Computed values

Within r²SCAN, Nb7Rh (R-3m) is found to have an unscreened free-electron (Drude) plasma energy of 5.84 eV, a ħω of the lowest plasmon of 10.78 eV, a negative of the ratio of the real to the imaginary part of the permittivity at 633 nm of 0.39, a fraction of incident sunlight absorbed by an opaque specimen of 30 %, a luminous transmittance of a 10 nm thick film of 16 % and a spectral width of the hyperbolic regime of 0.00 eV.

CaMn3Ga4O12 (No. 204) was studied in r2SCAN+U, where its unscreened free-electron (Drude) plasma energy equals 1.28 eV, its ħω of the lowest plasmon equals 20.39 eV, its fraction of incident sunlight absorbed by an opaque specimen equals 85 %, its luminous transmittance of a 10 nm thick film equals 94 % and its average interband contribution to Im(ε) in the 800–2500 nm range equals 2.7.

Within r²SCAN, TiPtCuZn (No. 216) is found to have an unscreened free-electron (Drude) plasma energy of 4.08 eV, a ħω of the lowest plasmon of 14.21 eV, a negative of the ratio of the real to the imaginary part of the permittivity at 633 nm of 0.04, a fraction of incident sunlight absorbed by an opaque specimen of 46 %, a luminous transmittance of a 10 nm thick film of 24 % and an average interband contribution to Im(ε) in the 800–2500 nm range of 23.

Within r²SCAN, Ti4CN3 (P2/c) is found to have an unscreened free-electron (Drude) plasma energy of 5.18 eV, a smallest eigenvalue of the unscreened plasma frequency tensor of 3.25 eV, a ħω of the lowest plasmon of 2.17 eV, a transparency window width above the plasmon energy of 0.00 eV, a negative of the ratio of the real to the imaginary part of the permittivity at 633 nm of 1.4 and a fraction of incident sunlight absorbed by an opaque specimen of 36 %.

La2NiAg (No. 123) was studied in r²SCAN, where its unscreened free-electron (Drude) plasma energy equals 4.83 eV, its smallest eigenvalue of the unscreened plasma frequency tensor equals 4.61 eV, its ħω of the lowest plasmon equals 11.03 eV, its negative of the ratio of the real to the imaginary part of the permittivity at 633 nm equals 0.07, its fraction of incident sunlight absorbed by an opaque specimen equals 43 % and its luminous transmittance of a 10 nm thick film equals 27 %.

Within r²SCAN, Ru4Ga3B2 (No. 123) is found to have an unscreened free-electron (Drude) plasma energy of 3.43 eV, a smallest eigenvalue of the unscreened plasma frequency tensor of 2.81 eV, a ħω of the lowest plasmon of 21.73 eV, a fraction of incident sunlight absorbed by an opaque specimen of 50 %, a luminous transmittance of a 10 nm thick film of 30 % and a spectral width of the hyperbolic regime of 0.00 eV.

La2InGa4Al3 (P-4m2) was studied in r²SCAN, where its unscreened free-electron (Drude) plasma energy equals 4.19 eV, its smallest eigenvalue of the unscreened plasma frequency tensor equals 2.89 eV, its ħω of the lowest plasmon equals 13.17 eV, its negative of the ratio of the real to the imaginary part of the permittivity at 633 nm equals 0.16, its fraction of incident sunlight absorbed by an opaque specimen equals 34 % and its luminous transmittance of a 10 nm thick film equals 16 %.

TiFe6Ge (P4/mmm) was studied in r²SCAN, where its unscreened free-electron (Drude) plasma energy equals 4.02 eV, its smallest eigenvalue of the unscreened plasma frequency tensor equals 3.38 eV, its ħω of the lowest plasmon equals 16.78 eV, its negative of the ratio of the real to the imaginary part of the permittivity at 633 nm equals 0.00, its fraction of incident sunlight absorbed by an opaque specimen equals 41 % and its luminous transmittance of a 10 nm thick film equals 23 %.

Within r²SCAN, Zr5Ru4Ga (No. 123) is found to have an unscreened free-electron (Drude) plasma energy of 2.88 eV, a smallest eigenvalue of the unscreened plasma frequency tensor of 2.48 eV, a ħω of the lowest plasmon of 14.08 eV, a fraction of incident sunlight absorbed by an opaque specimen of 43 %, a luminous transmittance of a 10 nm thick film of 19 % and a spectral width of the hyperbolic regime of 0.00 eV.

CaMn7O12 (No. 204) was studied in r2SCAN+U, where its unscreened free-electron (Drude) plasma energy equals 2.84 eV, its ħω of the lowest plasmon equals 9.94 eV, its fraction of incident sunlight absorbed by an opaque specimen equals 71 %, its luminous transmittance of a 10 nm thick film equals 76 % and its average interband contribution to Im(ε) in the 800–2500 nm range equals 6.5.

Ho5Ir3 (No. 193) was studied in r²SCAN, where its unscreened free-electron (Drude) plasma energy equals 2.28 eV, its smallest eigenvalue of the unscreened plasma frequency tensor equals 2.21 eV, its ħω of the lowest plasmon equals 12.78 eV, its negative of the ratio of the real to the imaginary part of the permittivity at 633 nm equals 0.17, its fraction of incident sunlight absorbed by an opaque specimen equals 41 % and its luminous transmittance of a 10 nm thick film equals 24 %.

RhPb2 (No. 140) was studied in r²SCAN, where its unscreened free-electron (Drude) plasma energy equals 4.53 eV, its smallest eigenvalue of the unscreened plasma frequency tensor equals 3.78 eV, its negative of the ratio of the real to the imaginary part of the permittivity at 633 nm equals 0.34, its fraction of incident sunlight absorbed by an opaque specimen equals 35 %, its luminous transmittance of a 10 nm thick film equals 21 % and its average interband contribution to Im(ε) in the 800–2500 nm range equals 54.

Within r²SCAN, ordered Hf0.75Ti0.25P (No. 156) is found to have an unscreened free-electron (Drude) plasma energy of 3.05 eV, a smallest eigenvalue of the unscreened plasma frequency tensor of 2.15 eV, a ħω of the lowest plasmon of 19.66 eV, a negative of the ratio of the real to the imaginary part of the permittivity at 633 nm of 0.10, a fraction of incident sunlight absorbed by an opaque specimen of 45 % and a luminous transmittance of a 10 nm thick film of 28 %.

Within r²SCAN, Nb12Pt3In (No. 47) is found to have an unscreened free-electron (Drude) plasma energy of 2.46 eV, a smallest eigenvalue of the unscreened plasma frequency tensor of 2.15 eV, a ħω of the lowest plasmon of 16.29 eV, a negative of the ratio of the real to the imaginary part of the permittivity at 633 nm of 0.20, a fraction of incident sunlight absorbed by an opaque specimen of 33 % and a luminous transmittance of a 10 nm thick film of 13 %.

BaY2Zn6 (No. 191) was studied in r²SCAN, where its unscreened free-electron (Drude) plasma energy equals 4.22 eV, its smallest eigenvalue of the unscreened plasma frequency tensor equals 3.91 eV, its ħω of the lowest plasmon equals 11.74 eV, its negative of the ratio of the real to the imaginary part of the permittivity at 633 nm equals 0.69, its fraction of incident sunlight absorbed by an opaque specimen equals 36 % and its luminous transmittance of a 10 nm thick film equals 42 %.

Au2HfIn (Fm-3m) was studied in r²SCAN, where its unscreened free-electron (Drude) plasma energy equals 5.73 eV, its ħω of the lowest plasmon equals 12.74 eV, its negative of the ratio of the real to the imaginary part of the permittivity at 633 nm equals 0.36, its fraction of incident sunlight absorbed by an opaque specimen equals 39 %, its luminous transmittance of a 10 nm thick film equals 22 % and its average interband contribution to Im(ε) in the 800–2500 nm range equals 20.

Ti6SiC4 (No. 63) was studied in r²SCAN, where its unscreened free-electron (Drude) plasma energy equals 2.98 eV, its smallest eigenvalue of the unscreened plasma frequency tensor equals 2.18 eV, its ħω of the lowest plasmon equals 21.54 eV, its fraction of incident sunlight absorbed by an opaque specimen equals 49 %, its luminous transmittance of a 10 nm thick film equals 22 % and its spectral width of the hyperbolic regime equals 0.00 eV.

Within r²SCAN, V6RhIr (Pm-3) is found to have an unscreened free-electron (Drude) plasma energy of 3.87 eV, a ħω of the lowest plasmon of 10.80 eV, a negative of the ratio of the real to the imaginary part of the permittivity at 633 nm of 0.23, a fraction of incident sunlight absorbed by an opaque specimen of 33 %, a luminous transmittance of a 10 nm thick film of 12 % and an average interband contribution to Im(ε) in the 800–2500 nm range of 66.

Within r²SCAN, Mg2Pd4GaSn (No. 166) is found to have an unscreened free-electron (Drude) plasma energy of 6.37 eV, a smallest eigenvalue of the unscreened plasma frequency tensor of 5.57 eV, a ħω of the lowest plasmon of 14.71 eV, a negative of the ratio of the real to the imaginary part of the permittivity at 633 nm of 2.3, a fraction of incident sunlight absorbed by an opaque specimen of 27 % and a luminous transmittance of a 10 nm thick film of 66 %.

Within r²SCAN, MgPd7Se2 (No. 139) is found to have an unscreened free-electron (Drude) plasma energy of 3.90 eV, a smallest eigenvalue of the unscreened plasma frequency tensor of 3.74 eV, a negative of the ratio of the real to the imaginary part of the permittivity at 633 nm of 0.28, a fraction of incident sunlight absorbed by an opaque specimen of 39 %, a luminous transmittance of a 10 nm thick film of 24 % and a spectral width of the hyperbolic regime of 0.00 eV.

LaMg3Pt (P21/m) was studied in r²SCAN, where its unscreened free-electron (Drude) plasma energy equals 3.51 eV, its smallest eigenvalue of the unscreened plasma frequency tensor equals 2.89 eV, its ħω of the lowest plasmon equals 9.91 eV, its negative of the ratio of the real to the imaginary part of the permittivity at 633 nm equals 0.64, its fraction of incident sunlight absorbed by an opaque specimen equals 34 % and its luminous transmittance of a 10 nm thick film equals 28 %.

Sc3Rh3Ga8 (No. 71) was studied in r²SCAN, where its unscreened free-electron (Drude) plasma energy equals 3.12 eV, its smallest eigenvalue of the unscreened plasma frequency tensor equals 2.53 eV, its ħω of the lowest plasmon equals 14.62 eV, its fraction of incident sunlight absorbed by an opaque specimen equals 43 %, its luminous transmittance of a 10 nm thick film equals 21 % and its spectral width of the hyperbolic regime equals 0.00 eV.

Ir3Zn (No. 44) was studied in r²SCAN, where its unscreened free-electron (Drude) plasma energy equals 5.66 eV, its smallest eigenvalue of the unscreened plasma frequency tensor equals 3.67 eV, its negative of the ratio of the real to the imaginary part of the permittivity at 633 nm equals 0.21, its fraction of incident sunlight absorbed by an opaque specimen equals 33 %, its luminous transmittance of a 10 nm thick film equals 14 % and its average interband contribution to Im(ε) in the 800–2500 nm range equals 54.

BaAu3 (No. 47) was studied in r²SCAN, where its unscreened free-electron (Drude) plasma energy equals 4.74 eV, its smallest eigenvalue of the unscreened plasma frequency tensor equals 2.95 eV, its ħω of the lowest plasmon equals 9.06 eV, its negative of the ratio of the real to the imaginary part of the permittivity at 633 nm equals 0.14, its fraction of incident sunlight absorbed by an opaque specimen equals 52 % and its luminous transmittance of a 10 nm thick film equals 38 %.